First-principles data

Compound & Case & Method & Remark & Si–H bond length in charge state 0 [angstrom] & Harmonic Si-H stretch wavenumber, charge state 0 [cm^-1] & Anharmonically corrected Si-H stretching frequency, q = 0 [cm^-1] & Harmonic vibrational frequency of the Si-D stretch, charge 0 [cm^-1] & Anharmonic fundamental Si–²H stretch wavenumber, charge state 0 [cm^-1] \\
\hline
Si dangling bond (backed by two N and one O) with added H near the interface of SiO2 on Si3N4 & 0.7 Å into the amorphous Si3N4 from interface 2 & DFT (r2SCAN) & one site in one model; this method missed its lab check & 1.460 & 2348 & 2284 & 1689 & 1656 \\